Within LAK + Boltzmann transport with a constant relaxation time, SnNb3S6 [P6322] (r2SCAN structure) (remark: the same calculation in r2SCAN missed its lab check on Hall coefficients for a constant mean free path; so anisotropic that a polycrystal's value can lie far from the mean) is found to have an initial slope dρ_H/dB of the ordinary Hall resistivity for B ∥ a at 295 K (negative if electron-like) of 4.65 ×10⁻¹⁰ m³/C, an ordinary Hall resistivity per unit field ρ<sub>H</sub>/B at 295 K for weak B along c (negative for electron-like conduction) of 14.2 ×10⁻¹⁰ m³/C and an ordinary R<sub>H</sub> at 295 K (low-field limit, directional average, negative if electron-like) of 7.85 ×10⁻¹⁰ m³/C.

Within PBEsol + Boltzmann transport with a constant mean free path, intermetallic Mg<sub>3</sub>Ir [P6<sub>3</sub>cm] (structure optimized with r2SCAN) (remark: the same calculation in r2SCAN missed its lab check; the mean Hall coefficient's sign depends on the scattering that is assumed) is found to have an initial slope dρ_H/dB of the ordinary Hall resistivity for B ∥ a at 295 K (negative if electron-like) of 0.374 ×10⁻¹⁰ m³/C, an ordinary Hall resistivity per unit field ρ<sub>H</sub>/B at 295 K for weak B along c (negative for electron-like conduction) of -0.159 ×10⁻¹⁰ m³/C and an ordinary R<sub>H</sub> at 295 K (low-field limit, directional average, negative if electron-like) of 0.196 ×10⁻¹⁰ m³/C.

Within HSE06 + Boltzmann transport with a constant mean free path, intermetallic Mg<sub>5</sub>Tl<sub>2</sub> [Ibam] (r2SCAN cell and atomic positions, with b > a > c) (remark: the same calculation in r2SCAN missed its lab check) is found to have an initial slope dρ_H/dB of the ordinary Hall resistivity for B ∥ a at 295 K (negative if electron-like) of -2.13 ×10⁻¹⁰ m³/C, an initial slope dρ_H/dB of the ordinary Hall resistivity for B ∥ b at 295 K (negative if electron-like) of -1.00 ×10⁻¹⁰ m³/C, an ordinary Hall resistivity per unit field ρ<sub>H</sub>/B at 295 K for weak B along c (negative for electron-like conduction) of 0.603 ×10⁻¹⁰ m³/C and an ordinary R<sub>H</sub> at 295 K (low-field limit, directional average, negative if electron-like) of -0.842 ×10⁻¹⁰ m³/C.

CaPd<sub>2</sub>P<sub>2</sub> (calcium palladium phosphide) [I4/mmm] (structure optimized with r2SCAN) was studied in LAK + Boltzmann transport with a constant mean free path (remark: the same calculation in r2SCAN missed its lab check; the mean Hall coefficient's sign depends on the scattering that is assumed), where its initial slope dρ_H/dB of the ordinary Hall resistivity for B ∥ a at 295 K (negative if electron-like) equals 0.033 ×10⁻¹⁰ m³/C, its ordinary Hall resistivity per unit field ρ<sub>H</sub>/B at 295 K for weak B along c (negative for electron-like conduction) equals 0.486 ×10⁻¹⁰ m³/C and its ordinary R<sub>H</sub> at 295 K (low-field limit, directional average, negative if electron-like) equals 0.184 ×10⁻¹⁰ m³/C.

hexagonal vanadium disilicide (structure optimized with r2SCAN) was studied in PBEsol + Boltzmann transport with a constant relaxation time (remark: the same calculation in r2SCAN missed its lab check on Hall coefficients for a constant mean free path), where its initial slope dρ_H/dB of the ordinary Hall resistivity for B ∥ a at 295 K (negative if electron-like) equals -3.50 ×10⁻¹⁰ m³/C, its ordinary Hall resistivity per unit field ρ<sub>H</sub>/B at 295 K for weak B along c (negative for electron-like conduction) equals 0.228 ×10⁻¹⁰ m³/C and its ordinary R<sub>H</sub> at 295 K (low-field limit, directional average, negative if electron-like) equals -2.26 ×10⁻¹⁰ m³/C.

orthorhombic dinickel silicide (short axis b, intermediate axis a, long axis c) was studied in r2SCAN + Boltzmann transport with electron-phonon scattering (remark: this method missed its lab check on Hall coefficients for a constant mean free path), where its initial slope dρ_H/dB of the ordinary Hall resistivity for B ∥ a at 295 K (negative if electron-like) equals 0.313 ×10⁻¹⁰ m³/C, its initial slope dρ_H/dB of the ordinary Hall resistivity for B ∥ b at 295 K (negative if electron-like) equals -2.03 ×10⁻¹⁰ m³/C, its ordinary Hall resistivity per unit field ρ<sub>H</sub>/B at 295 K for weak B along c (negative for electron-like conduction) equals 2.95 ×10⁻¹⁰ m³/C, its ordinary R<sub>H</sub> at 295 K (low-field limit, directional average, negative if electron-like) equals 0.409 ×10⁻¹⁰ m³/C and its phonon-limited μ<sub>H</sub> at 295 K (from directional averages) equals 2.3 cm² V⁻¹ s⁻¹.

Nb5Si3 [I4/mcm] (r2SCAN structure) was studied in r2SCAN + Boltzmann transport with a constant relaxation time (remark: this method missed its lab check on Hall coefficients for a constant mean free path), where its initial slope dρ_H/dB of the ordinary Hall resistivity for B ∥ a at 295 K (negative if electron-like) equals -5.22 ×10⁻¹⁰ m³/C, its ordinary Hall resistivity per unit field ρ<sub>H</sub>/B at 295 K for weak B along c (negative for electron-like conduction) equals -8.40 ×10⁻¹⁰ m³/C and its ordinary R<sub>H</sub> at 295 K (low-field limit, directional average, negative if electron-like) equals -6.28 ×10⁻¹⁰ m³/C.

CsRh<sub>2</sub>As<sub>2</sub> (cesium rhodium arsenide) [I4/mmm] (structure optimized with r2SCAN) was studied in LAK + Boltzmann transport with a constant mean free path (remark: the same calculation in r2SCAN missed its lab check; so anisotropic that a polycrystal's value can lie far from the mean), where its initial slope dρ_H/dB of the ordinary Hall resistivity for B ∥ a at 295 K (negative if electron-like) equals -8.22 ×10⁻¹⁰ m³/C, its ordinary Hall resistivity per unit field ρ<sub>H</sub>/B at 295 K for weak B along c (negative for electron-like conduction) equals -9.02 ×10⁻¹⁰ m³/C and its ordinary R<sub>H</sub> at 295 K (low-field limit, directional average, negative if electron-like) equals -8.49 ×10⁻¹⁰ m³/C.